{"compound": "Cl4H2Sr", "space_group": "Fddd, orthorhombic", "method": "r2SCAN+rVV10", "G [GPa]": 8, "modulus of elasticity in tension [GPa]": 21}
{"compound": "HfZnAl", "space_group": "Imma", "method": "derived from VASP (r2SCAN) and from the RPA on formation and cohesion (on r2SCAN's orbitals)", "absolute difference between the RPA and DFT formation energies [eV/atom]": 0.091}
{"compound": "orthorhombic S2Si", "system": "(110)-oriented surface", "method": "r²SCAN", "valence band maximum below the vacuum level [eV]": 6.52}
{"compound": "CMn3Si", "space_group": "R-3m, rhombohedral", "method": "r²SCAN", "largest site-resolved magnetic moment [μB]": 2.78, "saturation magnetic polarisation J_s [T]": 0.00, "absolute value of the spin polarization at E_F [%]": 0.00, "energy of the lowest non-ferromagnetic order relative to the ferromagnetic state [meV per magnetic atom]": -117}
{"compound": "AsNiO3", "space_group": "R3, rhombohedral", "method": "r2SCAN+U", "magnetization M [μB per atom]": 0.00}
{"compound": "rhombohedral perovskite AlBiO3", "method": "r2SCANh", "mean atomic volume [Å3/atom]": 11.1}
{"compound": "GaAl2N3", "space_group": "Cmc21", "method": "G₀W₀@r2SCAN (with r2SCAN's spin-orbit coupling added)", "computed E_g^dir (G0W0+SOC) [eV]": 5.36, "lowest direct bandgap relative to the fundamental bandgap (one-shot GW with spin-orbit interaction) [eV]": 0.00}
{"compound": "scheelite-type BiF4Li", "method": "r2SCAN+rVV10", "G [GPa]": 26, "modulus of elasticity in tension [GPa]": 71}
{"compound": "As3BaCu5", "space_group": "Cmcm, orthorhombic", "system": "(021)-oriented surface", "method": "r²SCAN", "γ_surf [J m⁻²]": 0.78}
{"compound": "YSc(PO4)2", "space_group": "I-4m2", "method": "r²SCAN", "electronic contribution to the dielectric constant from r2SCAN": 3.34}
{"compound": "SSi2Te", "space_group": "P2_1/m, monoclinic", "method": "r2SCAN+rVV10", "E_f [eV/atom]": -0.15}
{"compound": "MgTe", "space_group": "Fm-3m", "method": "r2SCAN+rVV10", "G [GPa]": 35, "modulus of elasticity in tension [GPa]": 86}
{"compound": "H4Li2Mg", "space_group": "P4_122, tetragonal", "method": "HSE06", "computed band-gap energy [eV]": 4.64}
{"compound": "Se3Sn2", "space_group": "P-3m1, trigonal", "method": "r²SCAN", "magnetization M [μB per atom]": 0.00}
{"compound": "CdLiRbTe2", "space_group": "I-4m2, tetragonal", "method": "r2SCAN+rVV10", "G [GPa]": 12, "modulus of elasticity in tension [GPa]": 30}
{"compound": "Sc4Mn4Si7", "space_group": "I4/mmm", "system": "no spin", "method": "r²SCAN", "theoretical density [g/cm³]": 4.63, "cohesion energy [eV/atom]": 4.65, "DOS at E_F [per eV per atom]": 0.597, "experimental value": "Sc4Mn4Si7 (Zr4Co4Ge7 type, I4/mmm): density 4.44 g/cm³ (X-ray density, X-ray diffraction)"}